Computed values

## tetragonal As4 Hg1 Mg1 Si2 (space group I-4)
r2SCAN meta-GGA results
mean phonon frequency (Mg): 244 cm-1
mean phonon frequency (Hg): 62 cm-1
mean phonon frequency (Si): 333 cm-1
mean phonon frequency (As): 172 cm-1

## monoclinic Ni1 Pd1 Si2 (space group P2₁/m)
r2SCAN meta-GGA results
superconducting temperature at other mu star (0.10): 0.24 K
superconducting temperature at other mu star (0.16): 0.00 K

## Ba2LuTaO6 (space group Fm-3m), holes
r²SCAN + SOC results
Seebeck coefficient at 300 K (doping 1e+18 per cm³): 707 μV/K
Seebeck coefficient at 300 K (doping 1e+19 per cm³): 509 μV/K
Seebeck coefficient at 300 K (doping 1e+20 per cm³): 312 μV/K
Seebeck coefficient at 300 K (doping 1e+21 per cm³): 134 μV/K

## Ca3Mg2Fe(CO3)6 (space group P-1)
r²SCAN+U results
remark: without LO-TO splitting
top optical phonon: 1557 cm⁻¹